{"formula": "PbSi3C2Ge2", "sg": "Amm2", "xc": "DFT-PBEsol", "density [g/cm³]": 5.630, "mean distance to the nearest neighbour [Å]": 2.087, "lattice constant a [Å]": 3.815, "lattice constant b [Å]": 6.448, "lattice constant c [Å]": 11.05, "mean distance from the Pb site to its 2 nearest neighbours [Å]": 2.298}
{"formula": "Li3Ge", "sg": "Fm-3m", "xc": "DFT-PBEsol", "mean Fermi velocity [10⁵ m/s]": 7.685}